Compound; Symmetry; System; Method; Remark; Isotropic ²⁷Al hyperfine coupling a [MHz]; Axial ²⁷Al hyperfine coupling b (A∥ = a + 2b) [MHz]
α-Al2O3; R-3c; Hf on Al's site next to Hf on Al's site, charge +1, spin 1/2, about D3 symmetry, nucleus: Al with 6 O at 1.84 to 1.97 Å, 3.27 Å from the atom with the most spin, mean of 6 alike; DD-PBE0 on HSE06 geometries; the isotropic part lacks core polarization; 0.66; 0.30
wurtzite aluminium nitride; P63mc, No. 186; (S_N + Hf_Al) complex, charge 0, spin 1, about C3v symmetry, nucleus: Al with 3 N at 1.85 to 1.87 Å and 1 S at 2.19 Å, 3.76 Å from the atom with the most spin, mean of 3 alike; DD-PBE0 on HSE06 geometries; the isotropic part lacks core polarization; 25.4; 1.97